## Al6AsN5 (P31m)
PBEsol results
remark: doubtful
hole conductivity effective mass (directional harmonic mean): 1.618 mₑ

## SrInAlTeSe3 (Aem2)
PBEsol results
K0: 29 GPa

## CoCu5 (Cmmm)
vdW-DF2 results
V/N: 13 Å³ per atom

## ordered InAs0.4Sb0.6 (Imm2)
r2SCAN results
remark: without LO-TO splitting
highest-frequency Γ mode without LO–TO splitting: 210 cm⁻¹

## ordered GaP0.5Sb0.5 (R3m)
PBEsol results
V/N: 24 Å³ per atom

## V6PtGa (Pm-3)
PBEsol results
remark: doubtful
density of states within about 0.2 eV of the Fermi energy: 1.419 states/eV per atom

## NaLaHf2O6 (R3)
HSE12s results
remark: doubtful
hole conductivity effective mass (directional harmonic mean): 4.432 mₑ

## CNH6F (R3m), (0001)-plane biaxial strain: +1.5%
DD-r2SCANH results
calculated Eg (direct): 11.78 eV

## Ag4Zn2SnGeS8 (P1)
PBEsol results
electron effective mass m*: 0.12 mₑ

## Hf2SnSSe5 (P3m1), +1.6% uniaxial strain along [11-20]
HSE06+D3(BJ) results
calculated Eg: 1.0 eV

## Te4AsP3Se2 (Cm)
r2SCAN+D3(BJ) results
electron effective mass m*: 0.15 mₑ

## NiCu (C2/m)
HSE06 results
density of states within about 0.4 eV of the Fermi energy: 0.514 states/eV per atom

## HgCN2 (mercury(II) cyanamide) (P2_1/c)
HSE06 results
calculated Eg (direct): 3.422 eV

## B2NP (P-4m2), at 6 GPa
LAK results
V/N: 9 Å³ per atom

## SiGe3S4Se4 (Imm2)
rVV10 results
V/N: 26 Å³ per atom

## Ga4PAs2Sb (I-4), -1% uniaxial strain along [110]
r2SCAN results
strain-induced change in total energy: 0.880 meV/atom
σ_uniaxial (tensile > 0): -1.208 GPa

## YScC (P2/m), under uniaxial strain of +2.4% in the [010] direction
HSE06 results
density of states within about 0.2 eV of the Fermi energy: 0.432 states/eV per atom
strain-induced change in total energy: 5.771 meV/atom
σ_uniaxial (tensile > 0): 3.878 GPa

## Ba2AuInO4 (P4/mmm)
PBEsol results
V/N: 18 Å³ per atom

## Ag2HgGeSe3Te (Cm), external pressure of 4 GPa
HSE12 results
calculated Eg (direct): 0.880 eV

## Ba2GaVO6 (Fm-3m), constrained to the Ba2GaTaO6 lattice
HSE06 results
calculated Eg: 2.7 eV

## La2In3Ge (Pmm2)
AM05 results
remark: doubtful
density of states within about 0.2 eV of the Fermi energy: 0.515 states/eV per atom

## InGeO3 (P-31m)
PBEsol results
elastic stiffness coefficient c33: 138.8 GPa
elastic stiffness coefficient c44: 30.19 GPa
Poisson's ratio (Hill): 0.322
speed of sound (longitudinal, polycrystalline): 5.567 km s⁻¹
transverse elastic wave velocity in the polycrystal: 2.850 km s⁻¹
θD^el: 388.6 K

## InAlPAs (Pmm2)
HSE06 results
calculated Eg: 1.8 eV

## NaTlS2 (R-3m)
PET-OMat-S (machine-learned potential) results
ΔEf: -0.5 eV per atom